{"compound": "the gas-phase reaction Si(CH3)3(OCH3) + SiH(OSiH3)3 → SiH(CH3)3 + Si(OCH3)(OSiH3)3", "system": "second reactant: a molecular model of a hydride; surface modeled: silica", "method": "ωB97M-V//ωB97X-D3(BJ)", "Eckart tunnelling factor κ at 100 °C for the highest TS": 1, "Eckart tunnelling factor κ at 200 °C for the highest TS": 1, "Eckart tunnelling factor κ at 300 °C for the highest TS": 1, "Eckart tunnelling factor κ at 400 °C for the highest TS": 1}
{"compound": "gas-phase oxidative addition Pt(CH3)2(cod) + H2O → PtH(CH3)2(cod)(OH)", "system": "cod: 1,5-cyclooctadiene", "method": "ωB97M-V//ωB97X-D3(BJ)", "Eckart tunnelling factor κ at 100 °C for the highest TS": 2.5, "Eckart tunnelling factor κ at 200 °C for the highest TS": 1.7, "Eckart tunnelling factor κ at 300 °C for the highest TS": 1.4, "Eckart tunnelling factor κ at 400 °C for the highest TS": 1.3}